We ran RPBE//rev-vdW-DF2 on the reaction Ru(CH3)Cp(CO)2* → Ru(CH2)Cp(CO)2* + H* on Ru(0001) precovered with 10.1 O per nm² (simulation cell of 1.59 nm² in the surface plane) (remark: the reactant is unbound in this method, so this means little) and found that its forward barrier Ea,fwd, referenced to the adsorbed reactant is 0.44 eV.
When the reaction Ir(EtCp)(cod)* → Ir(cyclo[CCH2CH2CHCHCH2CH2CH])(EtCp)* + H* on Ir(111) precovered with 3.7 CO per nm² (1.61 nm² cell, cod: 1,5-cyclooctadiene) is calculated with RPBE//rev-vdW-DF2 (remark: the reactant is unbound in this method, so this means little), the forward barrier Ea,fwd, referenced to the adsorbed reactant is 0.72 eV.
When the reaction RhCl(CO)2* → RhCl(CO)* + CO* on Rh(111) precovered with 5.0 C2H5 per nm² (1.01 nm² cell) is calculated with rev-vdW-DF2 (remark: this method missed its lab check on clean surfaces' barriers; the layer rearranges into a higher form than its reference, and a lower one may exist; the saddle has no imaginary mode on a rigid slab), the forward barrier Ea,fwd, referenced to the adsorbed reactant is 0.04 eV.
When Mo(C6H6)2* dissociation into Mo(C6H6)* and C6H6* on Mo(110) with 9.1 preadsorbed CO per nm² (simulation cell of 1.75 nm² in the surface plane) is calculated with r2SCAN+rVV10//rev-vdW-DF2 (remark: the same calculation in rev-vdW-DF2 missed its lab check on clean surfaces' barriers; the program warned about an electronic state; the barrier may be too high, as the path starts above the reactants' lowest state; the path may rise further; only an estimate, as no saddle converged), the forward barrier Ea,fwd, referenced to the adsorbed reactant is 0.93 eV.
When the reaction Ni(tmeda)* → Ni(CH3N(CH2)CH2CH2N(CH3)CH3)* + H* on Al-terminated NiAl(100) (tmeda: tetramethylethylenediamine) is calculated with RPBE//rev-vdW-DF2 (remark: the barrier may be too low, as DFT didn't follow the whole path), the forward barrier Ea,fwd, referenced to the adsorbed reactant is 1.38 eV.